compound	symmetry	system	method	remark	axial ⁹³Nb hyperfine coupling b (A∥ = a + 2b) [MHz]
monoclinic hafnium(IV) oxide	P21/c	Nb_Hf-Si_Hf associate, charge -2, spin 1/2, about C1 symmetry, nucleus: Nb with 7 O at 2.09 to 2.30 Å, part of the defect and with the most spin	DD-PBE0 on HSE06 geometries	transition-metal guests' couplings missed their lab check; may be spin-contaminated; the orbital term is left out, and may be large	56.2